Sr4Ag3Sn (Pmm2), +1% biaxial strain in the (001) plane by CHGNet 0.3.0 (machine-learned potential) => elastic strain energy 0.593 meV/atom, avg. in-plane stress (+ = tension) 0.289 GPa
NbNi7 (Fm-3m) by r2SCAN meta-GGA => electronic DOS in a window of about ±0.2 eV centered on the Fermi energy 0.883 states/eV per atom, spin polarization near E_F -74.60 %, highest spin magnetic moment among all atomic sites 0.974 μ_B
AsNO (I2_12_12_1), on the lattice of PNO by DD-r²SCANH => calculated band gap 5.47 eV
CdSn3O4 (P4mm) by r²SCAN+rVV10 => electron band mass 0.92 m_0
MgMoF6 (P6_3/mmc) by HSE06 hybrid DFT => net spin moment 0.25 μ_B/atom
Mn5Ni (P-62m) by r2SCAN meta-GGA => electronic DOS in a window of about ±0.2 eV centered on the Fermi energy 1.256 states/eV per atom
Si5C (P2/m), -1.5% biaxial strain in the (001) plane by GGA-PBEsol => volume 15.9 Å³ per atom
YAgCd (C2/m) by HSE06 hybrid DFT (remark: doubtful: it relaxed to a cell whose proportions differ from the given one's by over 8%) => volume 23.5 Å³ per atom